formula; symmetry; method; bulk elastic modulus [GPa]
Ba3In2O4S2; I4/mmm; SevenNet-0 (machine-learned potential); 70
monoclinic Fe-Pd-Ni compound FePd2Ni6; No. 12; DFT-PBEsol; 216
tetragonal Fe-Ni-Cu compound FeNiCu2; No. 99; EAM (force field); 138
monoclinic Ir2SbAsTe2; No. 4; MACE-MPA-0 (machine-learned potential); 129
BaSb2O6; P-31m; MACE-MPA-0 (machine-learned potential); 83
triclinic ordered PdNiSn0.5Ge0.5; No. 2; DFT-PBEsol; 163
Y4CSn2; I4/mmm; SevenNet-l3i5 (machine-learned potential); 65
orthorhombic Au3Ba6Sb2As; No. 71; DFT-PBEsol; 38